First-principles data

crystal	case	theory	remark	result
α-cristobalite SiO2(101) surface with 4.9 single silanol groups/nm²	reaction O-H* + Si2Cl6 → O-SiCl3* + SiHCl3 (first ligand exchange; SiCl3 = trichlorosilyl), periodic cell with a 1.63 nm² cross section	transition-state theory on HSE06-D3(BJ)//r2SCAN+rVV10	r2SCAN+rVV10 missed its lab check on barriers; a higher saddle may lie on the way	log10 of the gas-surface reaction rate per available site (s⁻¹) at a reactant partial pressure of 1 Torr and 100 °C -11.5; log10 of the gas-surface reaction rate per available site (s⁻¹) at a reactant partial pressure of 1 Torr and 200 °C -9.2; log10 of the gas-surface reaction rate per available site (s⁻¹) at a reactant partial pressure of 1 Torr and 300 °C -7.6; log10 of the gas-surface reaction rate per available site (s⁻¹) at a reactant partial pressure of 1 Torr and 400 °C -6.5; log10 of the first-order rate constant in s⁻¹ for barrier crossing from the adsorbed state at 100 °C -7.4; log10 of the first-order rate constant in s⁻¹ for barrier crossing from the adsorbed state at 200 °C -3.3
Si(111), with one Cl on each top Si atom	etch step H(g) → H (on its neighbour Si), with none of the surface's bonds parted (the first reaction of H• near the Si-Si back bond of (*Si)3SiCl), 1.15 nm² cell	transition-state theory on rev-vdW-DF2//r2SCAN+rVV10	r2SCAN+rVV10 missed its lab check on barriers; another bond may react more easily; semilocal DFT tends to lower or remove radicals' barriers; the saddle may be that of another motion	base-10 logarithm of the forward rate per unoccupied site in s⁻¹, from the gas at 1 Torr, 25 °C 2.7; base-10 logarithm of the forward rate per unoccupied site in s⁻¹, from the gas at 1 Torr, 250 °C 3.7; base-10 logarithm of the forward rate per unoccupied site in s⁻¹, from the gas at 1 Torr, 600 °C 4.3
Ge(100)-(2×1), with one Cl on each dimer atom	etch step (*Ge)2(*GeCl)GeCl + HF(g) → (*Ge)2GeClF + *GeHCl (HF breaking the Ge-Ge dimer bond), 1.28 nm² cell	transition-state theory on HSE06-D3(BJ)//r2SCAN+rVV10 with a ωB97M-V cluster correction	r2SCAN+rVV10 missed its lab check on barriers	log10 of the forward rate per vacant site (s⁻¹) from the gas at a reactant partial pressure of 1 Torr and 25 °C -20.0; log10 of the forward rate per vacant site (s⁻¹) from the gas at a reactant partial pressure of 1 Torr and 250 °C -10.1; log10 of the forward rate per vacant site (s⁻¹) from the gas at a reactant partial pressure of 1 Torr and 600 °C -4.8; base-10 logarithm of the first-order rate constant in s⁻¹ for reaction of the adsorbed reactant at 25 °C -12.8
aminated monoclinic HfO2(001), with 3.8 bridging NH2 and 3.8 bridging OH per nm²	etch step *Hf + *OH + HCl(g) → *Hf-Cl + H2O(g) (HCl turning OH into H2O), 1.06 nm² cell	transition-state theory on HSE06-D3(BJ)//r2SCAN+rVV10	not checked against measurements; the products lie above the transition state; the surface is metastable, as it has a lower form	base-10 logarithm of the forward rate per unoccupied site in s⁻¹, from the gas at 1 Torr, 250 °C 4.5; base-10 logarithm of the forward rate per unoccupied site in s⁻¹, from the gas at 1 Torr, 600 °C 3.7; log10 of the first-order rate constant in s⁻¹ for reaction of the adsorbed reactant at 25 °C 10.8; log10 of the first-order rate constant in s⁻¹ for reaction of the adsorbed reactant at 250 °C 11.3; log10 of the first-order rate constant in s⁻¹ for reaction of the adsorbed reactant at 600 °C 11.5